Calculated properties

| Formula | Symmetry | Case | Functional | Remark | Result |
|---|---|---|---|---|---|
| Li3Fe3PdO8 | R-3m | +0.8% biaxial strain in the (0001) plane | PBEsol | - | spin polarisation near the Fermi level -11.34 %; highest spin moment of any atom 3.778 μB; energy relative to the unstrained structure 0.967 meV per atom; average in-plane normal stress (+ tensile, − compressive) 2.281 GPa |
| HfSTe | - | atomically thin sheet | LDA | doubtful | density of states within about 0.2 eV of the Fermi energy 0.274 states/eV per atom |
| SnMoS3Se | P3m1 | - | LDA | - | density of states within about 0.2 eV of the Fermi energy 0.296 states/eV per atom |
| cubic calcium zirconate | - | - | WC | - | computed band-gap energy 3.2 eV |
| gallium arsenide | - | [110]–[001] shear strain: +4.5% | PBEsol | - | energy relative to the unstrained structure 7.932 meV per atom; σ_shear 2.463 GPa |
| trigonal ordered Hf0.75Zr0.25S0.75Se1.25 | P3m1, trigonal | - | MACE-MPA-0+D3(BJ) (machine-learned potential) | - | atomic volume 23 A^3/atom |
| trigonal hafnium diselenide | P-3m1, trigonal | at the lattice parameters of HfS2 | PBE+D3(BJ) | - | density of states within about 0.2 eV of the Fermi energy 0.117 states/eV per atom; arithmetic mean of the Voigt and Reuss shear moduli 44.29 GPa; E_Hill 109.6 GPa; elastic modulus C11 145.7 GPa; elastic modulus C12 34.74 GPa; elastic modulus C13 34.83 GPa |
| monoclinic In2GaSb3 | Pm, monoclinic | under uniaxial strain of -1.5% in the [001] direction | PET-OMat-S (machine-learned potential) | - | atomic volume 34 A^3/atom |